First-principles data

Calculations on the surface reaction Al(CH3)3(ads) + MoO2Br2(ads) → Al(CH3)3Br(ads) + MoO2Br(ads) on Mo(321) with r²SCAN+rVV10//rev-vdW-DF2 (remark: this method puts whole depositions too far uphill) yield a reaction energy at infinite separation of the adsorbed species of 1.04 eV.
With RPBE//r²SCAN+rVV10, we obtain for the reaction O-H* + O-GaEt2* → (O)2GaEt* + C2H6 (later ligand exchange; following O-H* + GaEt3 → O-GaEt2* + C2H6; the grafted Ga is bonded to one O and one OH of the surface) on hydroxylated β-Ga2O3(010) with 5.8 terminal and 5.8 bridging OH/nm² (1.37 nm² cell) (remark: not checked against measurements) a reaction energy including product desorption of -1.26 eV, a ΔE_rxn (separated products, best site found) of -1.25 eV, a reaction energy with products still adsorbed of -1.01 eV and a desorption energy of the gas-phase product of -0.25 eV.
With rev-vdW-DF2, we obtain for the surface reaction NHN_ads → NH_ads + N_ads on single-crystal Ni(111) (remark: not checked against measurements) a reaction energy at infinite separation of the adsorbed species of -1.38 eV.
With RPBE//rev-vdW-DF2, we obtain for the WO2Cl2* + Al* → WO2Cl* + AlCl* step on the (110) surface of W (remark: this method puts whole depositions too far uphill; a pose with a barely broken bond is lower) a reaction energy at infinite separation of the adsorbed species of -1.03 eV.
Calculations on the reaction O-H* + SiMe3(NMe2) → O-SiMe3* + HNMe2 (first ligand exchange) on hydroxylated MgO(111) (bridging OH coverage 13.1 nm⁻²) (0.91 nm² cell) with HSE06-D3(BJ)//r²SCAN+rVV10 (remark: not checked against measurements; other bonds change too) yield an E(separated products) − E(separated reactants) of -1.03 eV, a reaction energy from separated reactants to adsorbed products, before desorption of -1.60 eV and a desorption energy of the gas-phase product of 0.57 eV.
With HSE06-D3(BJ)//r²SCAN+rVV10, we obtain for the etch step *Zr + *OH + HF(g) → *Zr-F + H2O(g) (HF turning OH into H2O; once the site has reacted with 1 HF) on pristine monoclinic ZrO2(-111) (1.33 nm² cell) (remark: not checked against measurements) an energy of reaction between the separated reactants and the separated products of -0.27 eV, a reaction energy from the separated reactants to the adsorbed products, before desorption of -1.13 eV and a desorption energy of the volatile product of 0.86 eV.
Calculations on the surface reaction CH3C(N)(O)N_ads → CH3C(O)N_ads + N_ads on single-crystal Cu(111) with optB88-vdW//rev-vdW-DF2 (remark: not checked against measurements) yield a reaction energy at infinite separation of the adsorbed species of -1.19 eV.
With HSE06-D3(BJ)//r²SCAN+rVV10, we obtain for the reaction GeH4 → GeH3* + H* (with the H going to the surface's O, opening one of the surface's Si-O bonds) on amorphous SiO2 dried to 1.4 free OH per nm², with strained Si atoms exposed (1.45 nm² cell) (remark: not checked against measurements; one patch of a glass that a learned potential made; the slab has a lower form) a reaction energy with the products still adsorbed, referenced to the separated reactants of -1.27 eV.
With ωB97M-V//r²SCAN+rVV10, we obtain for the reaction SiH2(g) + H* → SiH3* (insertion in a surface bond) at a surface Ge atom on hydrogen-terminated Ge(111) surface (1.25 nm² cell) (remark: not checked against measurements; a structure isn't fully relaxed) an energy change on going from the separated reactants to the product of -2.83 eV.
With r²SCAN+rVV10, we obtain for the reaction N-H* + Ru(tmm)(CO)3 → N-Ru(CO)3(tmm·H)* (Ru(tmm)(CO)3 = tricarbonyl(trimethylenemethane)ruthenium) on amorphous Si3N4 with 4.3 F and 4.3 NH per nm² (1.16 nm² cell) (remark: not checked against measurements; its edge-sharing tetrahedra may be unusually reactive; one patch of a glass that a learned potential made; the slab has a lower form) a reaction energy with the products still adsorbed, referenced to the separated reactants of -0.38 eV.
Calculations on the reaction Ir(C2H4)2(Cp)* → Ir(C2H4)2* + (Cp)* on Ir(211) with r²SCAN+rVV10//rev-vdW-DF2 (remark: this method puts whole depositions too far uphill) yield a reaction energy at infinite separation of the adsorbed species of -2.20 eV.
Calculations on the reaction Al-N + H2 → Al-H + H-N of one molecule with one Al-N bond in AlN glass (mean over 3 typical bonds) with rev-vdW-DF2 on r²SCAN+rVV10 geometries (remark: the same calculation in r2SCAN+rVV10 missed its lab check on reaction energies; a learned potential made the glass; the search is unsure in glasses with a metal; many such bonds gave no path; at some sites the attacked bond doesn't fully break; at some sites it includes a lasting rearrangement of the glass) yield an overall reaction energy from the free gas molecule and guest-free glass to the product (negative if downhill) of 1.09 eV.
Calculations on the ligand transfer F* + GeCl4 → Cl* + GeFCl3, which hands Cl to a top Al atom (originally bonded to 5 F) on α-AlF3(01-12), five-coordinated site (1.92 nm² cell) with rev-vdW-DF2//r²SCAN+rVV10 (remark: not checked against measurements; the ligand ends on another atom) yield an energy of reaction between the separated reactants and the separated products of 0.46 eV and a desorption energy of the volatile product of 0.57 eV.
Calculations on Cl loss from adsorbed SiHCl3 to give SiHCl2* and Cl* on the Ni/Si termination of NiSi(111) in the presence of preadsorbed Si (2.6 atoms nm⁻²) (1.16 nm² cell) with r²SCAN+rVV10//rev-vdW-DF2 (remark: not checked against measurements) yield a reaction energy at infinite separation of the adsorbed species of -0.85 eV.
Calculations on the reaction PhCOOH → C7H5O2* + H* (by O-H scission; PhCOOH = benzoic acid) on amorphous HfO2 with 6.7 OH per nm² (1.19 nm² cell) with r²SCAN+rVV10 (remark: not checked against measurements; one patch of a glass that a learned potential made; other bonds change too) yield a reaction energy with the products still adsorbed, referenced to the separated reactants of -1.66 eV.
With optB88-vdW//rev-vdW-DF2, we obtain for the reaction SiHN(C(CH3)(NCH3))(CH3)* → Me-amd* + SiH* on Si-terminated CoSi2(111) (Me-amd: N,N'-dimethylacetamidinate) (remark: not checked against measurements) a reaction energy at infinite separation of the adsorbed species of 0.19 eV.
With optB88-vdW//r²SCAN+rVV10, we obtain for the reaction SiH4 → SiH3* + H* (opening one of the surface's Si-Si bonds) on Si(110):H with one Si–H bond per top-layer atom (1.25 nm² cell) (remark: not checked against measurements) a reaction energy with the products still adsorbed, referenced to the separated reactants of 0.86 eV.
Calculations on the reaction CH3NH2* → CH3* + NH2* on Al-terminated RuAl(100) with r²SCAN+rVV10//rev-vdW-DF2 (remark: not checked against measurements; the program warned about an electronic state) yield a reaction energy at infinite separation of the adsorbed species of -0.77 eV.
With optB88-vdW//r²SCAN+rVV10, we obtain for the reaction [CH3S]* + MoCl5 → Cl* + [CH3S]MoCl4 at a full inhibitor layer of methanethiol (bound by MeSH → CH3S* + ½ H2; 6.2 per nm²) on TiN(100) (clean surface) (1.78 nm² cell) (remark: not checked against measurements; its electronic state is in doubt; other bonds change too) a reaction energy with the products still adsorbed, referenced to the separated reactants of -1.36 eV.
With r²SCAN+rVV10, we obtain for the reaction butanal → C4H7O* + H* (by C-H scission) on a-MoO3 with 4.1 OH/nm² (Mo native oxide model) (1.46 nm² cell) (remark: not checked against measurements; one patch of a glass that a learned potential made) a reaction energy with the products still adsorbed, referenced to the separated reactants of -0.65 eV.
With optB88-vdW//rev-vdW-DF2, we obtain for the elementary step SiFI* + * → SiI* + F* on NbSi2(10-12) with Si termination (remark: not checked against measurements; a pose with a barely broken bond is lower) a reaction energy at infinite separation of the adsorbed species of -0.39 eV.
With RPBE//rev-vdW-DF2, we obtain for the reaction AlCl2* + NiCl2* → AlCl3* + NiCl* on Al/Ni-terminated NiAl(110) (remark: this method puts whole depositions too far uphill) a reaction energy at infinite separation of the adsorbed species of -0.10 eV.
Calculations on the etch step H(g) → H (on the site's own Si), with the surface's Ge-Si parted (the first reaction of H• near the Si-Ge dimer bond of (*Ge)(*GeH)(*Si)SiH) on Si0.5Ge0.5(100)-(2×1), with one H on each dimer atom (at a site where one Si atom starts bonded to H at 1.49, Si at 2.36, Ge at 2.40, Ge at 2.45 Å, 1.22 nm² cell) with rev-vdW-DF2//r²SCAN+rVV10 (remark: not checked against measurements; one random arrangement of the alloy) yield an energy change from the separated reactants to the product of -1.23 eV.
Calculations on Si(CH3)3* → Si(CH3)2* + CH3* on Al-terminated θ-CuAl2(001) with RPBE//rev-vdW-DF2 (remark: not checked against measurements) yield a reaction energy at infinite separation of the adsorbed species of -0.05 eV.